Calculated properties

Crystal	Symmetry	lab value	Method	ΔHf [eV atom⁻¹]
hexagonal TiTaPd6	P6_3/mmc	-	r²SCAN	-0.55
triclinic Ba16CuAl6TaSb8S40	P1	-	HSEsol	-1.53
monoclinic K3TlTiO2F4	Cm	-	r2SCAN+rVV10	-2.86
GaTeI	P21/c	-	r2SCAN+D4	-0.50
monoclinic tristrontium magnesium disilicate (Sr3MgSi2O8)	C2/c	Sr3MgSi2O8 (P21/c): formation enthalpy -1058.9 kcal/mol (298 K)	r²SCAN	-3.26
triclinic (NH4)4Rb4NaCd6InF24	P-1	-	r2SCAN+rVV10	-1.98
ZnGe2	Cmcm	-	r²SCAN	0.17
monoclinic BaSr(O2)2	C2/m	-	r2SCAN+rVV10	-2.16